Simulation summary

monoclinic HfO2 (P2_1/c, monoclinic), aluminum-on-hafnium substitution paired with a tungsten-on-hafnium substitution, charge 0, spin 1/2, about C1 symmetry, nucleus: W with 7 O at 1.93 to 2.20 Å, part of the defect and with the most spin
functional: DD-PBE0 on HSE06 geometries
remark: transition-metal guests' couplings missed their lab check; much of the isotropic part may be the PAW potential's error; the PAW potential made test molecules' isotropic parts too large; the orbital term is left out, and may be large; the isotropic part lacks core polarization
isotropic ¹⁸³W hyperfine coupling a: -197 MHz

AlSb (F-43m), Ti on Al's site, charge -1, 2 unpaired electrons, no free-carrier scattering, 1e20 defects/cm³
functional: PBEsol (partly with r2SCAN force constants) + T-matrix and Boltzmann transport
remark: the same calculation in r2SCAN missed its lab check on dopants that give free carriers; the defect's scattering is probably a little low; leaves out scattering by the defect's spin or reorientation
lattice thermal conductivity at 200 K: 30.6 W/(m K)
lattice thermal conductivity at 400 K: 16.9 W/(m K)
lattice thermal conductivity at 600 K: 11.6 W/(m K)

amorphous 3:2:1 indium-gallium-zinc oxide, O atom (bonded to 1 In and 2 Ga; 3.44 Å from the defect) at interstitial H (charge +1; as a hydroxyl; nearest metals In at 2.5 Å, Zn at 2.5 Å, Zn at 2.8 Å, In at 2.9 Å and In at 3.0 Å)
functional: r2SCAN
remark: not checked against measurements; a learned potential made the glass; without the cell's charged background, about 0.2 eV higher per unit of positive charge; with the core hole its sign may differ
initial-state O 1s binding-energy shift (relative to its element's mean in the defect-free film): 0.08 eV
initial-state O 1s binding-energy shift (relative to the same atom without the defect): 0.00 eV

vapor-phase ligand metathesis of PtF6 with SiH(CH3)3 giving PtHF5 and SiF(CH3)3
functional: PBE0-D3(BJ)//ωB97X-D3(BJ)
remark: not checked against measurements; a species has a lower, rearranged form; strong spin-orbit coupling is left out
reaction enthalpy at 298 K: -247.8 kJ/mol

α-quartz SiO2 (P3221), P on Si's site next to interstitial O, net spin 0 μB at charge +1 and 1 μB at charge 0, in a metastable form at charge 0
functional: HSE06
remark: a lower electronic state was found; one vibration describes it poorly; such barriers missed their lab check, and real ones can be far lower
classical capture barrier from the configuration-coordinate curves (hole capture at charge 0): 0.17 eV

H interstitial near the a-Al2O3/β-Ga2O3(-201) interface, 0.2 Å into the β-Ga2O3 from interface 1, bonded to 1 O at charge +1, bonded to 3 Al at charge -1
functional: HSE06
remark: one site in one model; one charge is only metastable; this method missed its lab check; includes rebonding
vertical level above valence band of β-Ga2O3 (charge 0 to +1): 1.66 eV
relaxation energy after the vertical transition (charge 0 to +1): 4.24 eV
mass-weighted displacement ΔQ between the charge states (+1/0): 4.5 amu^½ Å

bare monoclinic-phase ZrO2 (-111) substrate, surface Zr atom (bonded to 6 O, and to N of the adsorbate; 1.3 Å below the adsorbate-free surface's top heavy atom) beside intact adsorbed SiH2(NEt2)2, coverage 0.75 per nm²
functional: r2SCAN ΔSCF on r2SCAN+rVV10 geometries
remark: its lab check passed, but had no case like this; less sure for a transition metal in a compound
core-level Zr 3d5/2 binding-energy shift (relative to the substrate's own line): 0.15 eV
initial-state part of the Zr 3d5/2 shift (relative to the substrate's own line): 0.19 eV
final-state (screening) part of the Zr 3d5/2 shift (relative to the substrate's own line): -0.04 eV

amorphous 5:1:6 indium-gallium-zinc oxide, O atom (bonded to 1 In and 2 Zn; to 1 In and 3 Zn without the defect; 2.79 Å from the defect) at an O vacancy (charge 0; the missing O was bonded to 2 In and 1 Ga; nearest metals In at 1.6 Å, Ga at 1.7 Å, In at 2.4 Å, Zn at 3.3 Å and In at 3.6 Å)
functional: HSE06 on r2SCAN geometries
remark: such values missed their lab check; a learned potential made the glass; it may ionize in a larger cell
quadrupole coupling C_Q of ¹⁷O: 2.94 MHz

a-Si3N4 slab carrying 4.3 F and 4.3 NH per nm² of surface, etch step (*N)2(*NH)SiF + HF(g) + HF(g) → (*N)2SiF2···*NH2 + HF(g) (HF adding across the Si-N back bond (to *NH), with a second HF as the proton's relay), at the Si that starts bonded to F at 1.59, N at 1.69, N at 1.80 and N at 1.84 Å, 1.16 nm² cell
functional: RPBE//r2SCAN+rVV10
remark: not checked against measurements; its edge-sharing tetrahedra may be unusually reactive; one patch of a glass that a learned potential made; one site of one small amorphous model; other bonds change too; the surface is metastable, as it has a lower form
reaction energy (from the separated reactants to the separated products): -2.61 eV

beta-Ga2O3, technetium-on-gallium substitution, charge +2, spin 1, on the Ga site with 6 O at a mean 2.00 Å, about C1 symmetry, nucleus: Ga with 4 O at 1.81 to 1.91 Å, 3.41 Å from the atom with the most spin
functional: r2SCAN on HSE06 geometries
quadrupole coupling eQVzz/h of ⁶⁹Ga: 30.6 MHz
net spin on the atom (in its Voronoi cell): 0.006 electrons

pre-reaction complex of the gas-phase protolysis RuCl2(CO)3 + HCOOH → Ru(HCOO)Cl(CO)3 + HCl, singlet
functional: PBE0-D3(BJ)//ωB97X-D3(BJ)
remark: not checked against measurements
enthalpy at 298 K relative to the separated reactants: -128.6 kJ/mol

N3Nb4 (I4/mmm, tetragonal), interstitial iridium
functional: RPBE on r2SCAN geometries
remark: not checked against measurements
solution energy (against bulk Ir): 4.46 eV

bilayer of a-Al2O3 on top of a-In3GaZn2O8, Al atom (bonded to 1 H at 1.67 Å and 3 O at 1.73 to 1.77 Å; bonded to the added H; 0.4 Å into the amorphous Al2O3 from the interface) at an O vacancy with added H (charge +1; 0.8 Å into the amorphous In3GaZn2O8 from the interface) in a stack
functional: PBEsol ΔSCF on HSE06 geometries
remark: atoms' shifts narrowly missed their lab check; one small model of the interface; the frozen core made Al's shifts 12% off in test molecules
core-level Al 2p binding-energy shift (relative to the mean line inside the amorphous Al2O3 without the defect): 0.17 eV
initial-state part of the Al 2p shift (relative to the mean line inside the amorphous Al2O3 without the defect): 0.51 eV
final-state (screening) part of the Al 2p shift (relative to the mean line inside the amorphous Al2O3 without the defect): -0.34 eV

amorphous 2:3:1 indium-gallium-zinc oxide, Zn atom (neighbours O at 1.93, 1.98 and 2.04 Å; H at 1.70 Å; nearest metal In at 2.88 Å; 1.7 Å from the defect) at an O vacancy holding one H (charge -1; as H on metal; the missing O was bonded to 2 In, 1 Ga and 1 Zn; nearest metals In at 1.7 Å, Zn at 2.2 Å, Ga at 2.3 Å, In at 3.1 Å and Ga at 3.4 Å)
functional: LAK ΔSCF on r2SCAN geometries
remark: not checked against measurements; a learned potential made the glass; it may ionize in a larger cell; metals trap two of the electrons, and in HSE06 such forms are almost never as stable as charge +1; without the cell's charged background, about 0.2 eV higher per unit of positive charge
core-level Zn 2p binding-energy shift (relative to its element's mean in the defect-free film): -0.26 eV

amorphous InGaZnO4 (cooled at 270 K/ps), O atom (neighbours Ga at 1.80 Å (which has 4 O), Ga at 1.91 Å (5 O), In at 2.18 Å (5 O); 1.93 Å from the defect) at an O vacancy (charge +2; the missing O was bonded to 1 In, 2 Ga and 1 Zn; nearest metals Ga at 2.1 Å, In at 2.2 Å, Ga at 2.3 Å, Zn at 2.4 Å and Ga at 3.6 Å), 1 eV broadening, energy scale calibrated to ZnO's measured peak
functional: r2SCAN with a full core hole
remark: such values missed their lab check; a learned potential made the glass
onset of the O K-edge absorption (where the cross-section reaches 0.25 Mb): 532.45 eV
centroid of the O K-edge absorption (over 528 to 548 eV): 538.31 eV
peak energy of the O K-edge absorption (the only peak): 534.3 eV

hexagonal wurtzite ZnO(0001) surface hydroxylated with 5.6 bridge-bonded OH per nm², reaction OH* + EtOH → OEt* + H2O (surface group's replacement), 1.08 nm² cell
functional: r2SCAN+rVV10
remark: not checked against measurements; a more strongly bound state lies off this path; the polar slab has an unscreened field
adsorption energy before reaction (negative if bound): -1.07 eV

MgO (Fm-3m, cubic), aluminum-on-magnesium substitution paired with a boron-on-magnesium substitution, charge +1, spin 1/2, about Cs symmetry, nucleus: O with 6 Mg at 2.09 to 2.12 Å, 2.99 Å from the atom with the most spin
functional: PBEsol on HSE06 geometries
isotropic ¹⁷O hyperfine coupling a: -16.9 MHz
axial ¹⁷O hyperfine coupling b (A∥ = a + 2b): -0.34 MHz
quadrupole coupling eQVzz/h of ¹⁷O: 0.39 MHz
net spin on the atom (in its Voronoi cell): 0.004 electrons

(0001) face of ruthenium, initially clean, with 15.9 O per nm² added, one impact of a neutral 25 eV Ar atom, incident along the normal, on a line that passes 0.79 Å from O 1.2 Å above the top and 0.77 Å from Ru at the top, slab at 0 K, depths below the host's highest atom, negative above it
functional: r2SCAN molecular dynamics
remark: one trajectory, not a mean
gain in potential energy (at 1.2 fs): -0.02 eV
gain in potential energy (at 7.1 fs): 0.09 eV
gain in potential energy (at 13 fs): 1.37 eV
gain in potential energy (at 20.3 fs): 8.06 eV
gain in potential energy (at 31.1 fs): 16.95 eV
gain in potential energy (at 34.9 fs): 17.47 eV

BN (F-43m, cubic), boron-site vacancy paired with interstitial hydrogen, charge 0, spin 1, about C3v symmetry, nucleus: B with 4 N at 1.51 to 1.58 Å, 1.51 Å from the atom with the most spin, mean of 3 alike
functional: HSE06
remark: in a test radical the isotropic part was over 25% off the all-electron value
principal ¹¹B hyperfine value (smallest in size): -6.24 MHz
principal ¹¹B hyperfine value (middle in size): -9.10 MHz
principal ¹¹B hyperfine value (largest in size): -9.84 MHz
core-polarization part of the isotropic ¹¹B hyperfine coupling: 0.91 MHz

amorphous InZnO_x (In/Zn = 5/1), Zn atom (bonded to 5 O at 2.03 to 2.20 Å), defect-free, quenched sample 3
functional: LAK on r2SCAN geometries
remark: such values missed their lab check; a learned potential made the glass
quadrupole coupling C_Q of ⁶⁷Zn: 18.9 MHz

wurtzite GaN (P6_3mc, hexagonal), germanium-on-gallium substitution paired with interstitial fluorine, charge +1, spin 1/2, about C1 symmetry, nucleus: Ge with 4 N at 1.89 to 1.91 Å, part of the defect, 4.11 Å from the atom with the most spin
functional: HSE06
remark: this charge is never the stable one; the isotropic part lacks core polarization
principal ⁷³Ge hyperfine value (smallest in size): 0.07 MHz
principal ⁷³Ge hyperfine value (middle in size): 0.22 MHz
principal ⁷³Ge hyperfine value (largest in size): 0.25 MHz

amorphous InGaO_x (In/Ga = 1/2), Ga atom (bonded to 4 O and 1 H; to 5 O without the defect; 1.87 Å from the defect) at an O vacancy holding one H (charge +1; as H on metal; the missing O was bonded to 1 In and 3 Ga; nearest metals Ga at 1.9 Å, Ga at 1.9 Å, Ga at 2.2 Å, In at 2.3 Å and Ga at 3.4 Å)
functional: r2SCAN
remark: not checked against measurements; a learned potential made the glass; without the cell's charged background, about 0.2 eV higher per unit of positive charge; with the core hole its sign may differ
initial-state Ga 1s binding-energy shift (relative to its element's mean in the defect-free film): 0.36 eV
initial-state Ga 1s binding-energy shift (relative to the same atom without the defect): 0.66 eV

the gas-phase protolysis Ru(Me-amd)2(CO)2 + CH3CH(CH3)OH → Ru(CH3CH(CH3)O)(Me-amd)(CO)2 + HMe-amd, HMe-amd: N,N'-dimethylacetamidine, Me-amd: N,N'-dimethylacetamidinate
functional: PW6B95-D3(BJ)//ωB97X-D3(BJ) (ωB97X-V for some structures)
remark: the same calculation in ωB97M-V missed its lab check on transition metals' reaction enthalpies
reaction enthalpy at 298 K: 107.9 kJ/mol

gaseous CoCp(PF3), name: (cyclopentadienyl)(trifluorophosphine)cobalt
functional: B2GP-PLYP-D3(BJ)//ωB97X-D3(BJ)
remark: not checked against measurements
vertical ionization energy: 8.14 eV